orthorhombic YTe3 (space group #63) was studied in r2SCAN+D4, where its formation energy equals -1.08 eV per atom.